formula, symmetry, system, functional, remark, result
W, "Im-3m, #229", "Nb solute substituting for W at the 71° mixed dislocation with Burgers vector 1/2⟨111⟩, Burgers vector b = 1/2⟨111⟩, ξ = ⟨111⟩, glide on (110), linear defect density of 1 per 8.2 Å", GGA-PBEsol, -, "shortest bond length of Nb at the dislocation core 2.73 Å; q_Löwdin(Nb) at the dislocation core 0.12 e; lowest-energy site to core center distance 2.4 Å; excess Voronoi volume of the lowest-energy site, evaluated in the undecorated dislocation core 13.0 %"
Si, "Fd-3m, #227", "niobium impurity on a silicon site at a pure-edge Lomer dislocation, Burgers vector 1/2⟨110⟩, line along ⟨110⟩, glide plane (001), core structure: 5/7 ring, one defect per 15.4 Å of line", r²SCAN, the crystal between the cell's cores is strongly sheared, "shortest interatomic distance from Nb in the bulk crystal (charge state 0) 2.51 Å; q_Löwdin(Nb), bulk, defect charge 0 0.60 e; Hirshfeld moment on the Nb atom in the bulk crystal (q = 0) 0.73 μ_B; V_rel in bulk (charge state 0) 10.0 Å³"
SiC, P63mc, "Nb on Si's site at the threading edge (a-type) dislocation, 4H polytype, Burgers vector 1/3⟨11-20⟩, line along [0001], glide plane (1-100), lowest core structure found, one defect per 10.1 Å of line", r²SCAN, -, "shortest interatomic distance from Nb in the bulk crystal (charge state +1) 2.02 Å; q_Löwdin(Nb), bulk, defect charge +1 1.23 e"